Calculated properties

tetragonal Li4RhH4 (I4/m) | DFT-r2SCAN (remark: metallic, and in good metals electrons carry most of the heat) | electronic thermal conductivity from the Wiedemann–Franz law at 300 K: 47 W/m-K | Pugh's ductility index (B/G): 1.46 | longitudinal sound velocity: 5.36 km/s | transverse sound velocity: 3.20 km/s | average sound velocity: 3.55 km/s | Debye characteristic temperature: 511 K | κ_ph,min: 1.5 W/m-K
rhombohedral LaNi2Si (R-3m) | DFT-r2SCAN (remark: metallic, and in good metals electrons carry most of the heat) | electronic thermal conductivity from the Wiedemann–Franz law at 300 K: 45 W/m-K | Pugh's ductility index (B/G): 3.83 | longitudinal sound velocity: 4.64 km/s | transverse sound velocity: 2.04 km/s | average sound velocity: 2.31 km/s | Debye characteristic temperature: 265 K | κ_ph,min: 0.72 W/m-K
orthorhombic CaPdCd (Pnma) | DFT-r2SCAN (remark: metallic, and in good metals electrons carry most of the heat) | electronic thermal conductivity from the Wiedemann–Franz law at 300 K: 68 W/m-K | Pugh's ductility index (B/G): 2.94 | longitudinal sound velocity: 3.81 km/s | transverse sound velocity: 1.85 km/s | average sound velocity: 2.07 km/s | Debye characteristic temperature: 219 K | κ_ph,min: 0.53 W/m-K
hexagonal Nb4AuAlC2 (P-6m2) | DFT-r2SCAN (remark: metallic, and in good metals electrons carry most of the heat) | electronic thermal conductivity from the Wiedemann–Franz law at 300 K: 25 W/m-K | Pugh's ductility index (B/G): 1.91 | longitudinal sound velocity: 6.19 km/s | transverse sound velocity: 3.44 km/s | average sound velocity: 3.83 km/s | Debye characteristic temperature: 465 K | κ_ph,min: 1.2 W/m-K
Zn7Al (P-6m2) | DFT-r2SCAN (remark: metallic, and in good metals electrons carry most of the heat) | Wiedemann–Franz estimate of the electron thermal conductivity in PBEsol at 300 K: 54 W/m-K | Pugh's ductility index (B/G): 2.64 | longitudinal sound velocity: 4.16 km/s | transverse sound velocity: 2.09 km/s | average sound velocity: 2.34 km/s | Debye characteristic temperature: 284 K | κ_ph,min: 0.77 W/m-K
rhombohedral Nb3Mo3Al2 (R32) | DFT-r2SCAN (remark: metallic, and in good metals electrons carry most of the heat) | electronic thermal conductivity from the Wiedemann–Franz law at 300 K: 6.2 W/m-K | Pugh's ductility index (B/G): 2.15 | longitudinal sound velocity: 6.37 km/s | transverse sound velocity: 3.41 km/s | average sound velocity: 3.81 km/s | Debye characteristic temperature: 448 K | κ_ph,min: 1.1 W/m-K
orthorhombic TaCrP (Pnma) | DFT-r2SCAN (remark: metallic, and in good metals electrons carry most of the heat) | Wiedemann–Franz estimate of the electron thermal conductivity in PBEsol at 300 K: 12 W/m-K | Pugh's ductility index (B/G): 1.67 | longitudinal sound velocity: 6.22 km/s | transverse sound velocity: 3.59 km/s | average sound velocity: 3.98 km/s | Debye characteristic temperature: 498 K | κ_ph,min: 1.3 W/m-K
Sc5Co4Si10 (P4/mbm) | DFT-r2SCAN (remark: metallic, and in good metals electrons carry most of the heat) | Wiedemann–Franz estimate of the electron thermal conductivity in PBEsol at 300 K: 10 W/m-K | Pugh's ductility index (B/G): 1.75 | longitudinal sound velocity: 7.46 km/s | transverse sound velocity: 4.24 km/s | average sound velocity: 4.72 km/s | Debye characteristic temperature: 573 K | κ_ph,min: 1.5 W/m-K
monoclinic VMoSi4 (C2/m) | DFT-r2SCAN (remark: metallic, and in good metals electrons carry most of the heat) | electronic thermal conductivity from the Wiedemann–Franz law at 300 K: 41 W/m-K | Pugh's ductility index (B/G): 1.23 | longitudinal sound velocity: 8.74 km/s | transverse sound velocity: 5.46 km/s | average sound velocity: 6.02 km/s | Debye characteristic temperature: 762 K | κ_ph,min: 2.0 W/m-K
tetragonal ThOs2Si2 (I4/mmm) | DFT-r2SCAN (remark: metallic, and in good metals electrons carry most of the heat) | electronic thermal conductivity from the Wiedemann–Franz law at 300 K: 33 W/m-K | Pugh's ductility index (B/G): 1.82 | longitudinal sound velocity: 5.09 km/s | transverse sound velocity: 2.86 km/s | average sound velocity: 3.18 km/s | Debye characteristic temperature: 366 K | κ_ph,min: 0.90 W/m-K
LiAg2Ge (Fm-3m) | DFT-r2SCAN (remark: metallic, and in good metals electrons carry most of the heat) | electronic thermal conductivity from the Wiedemann–Franz law at 300 K: 55 W/m-K | Pugh's ductility index (B/G): 3.07 | longitudinal sound velocity: 3.78 km/s | transverse sound velocity: 1.80 km/s | average sound velocity: 2.03 km/s | Debye characteristic temperature: 239 K | κ_ph,min: 0.64 W/m-K
tetragonal PdPt2 (I4/mmm) | DFT-r2SCAN (remark: metallic, and in good metals electrons carry most of the heat) | electronic thermal conductivity from the Wiedemann–Franz law at 300 K: 67 W/m-K | Pugh's ductility index (B/G): 3.87 | longitudinal sound velocity: 4.16 km/s | transverse sound velocity: 1.82 km/s | average sound velocity: 2.06 km/s | Debye characteristic temperature: 248 K | κ_ph,min: 0.71 W/m-K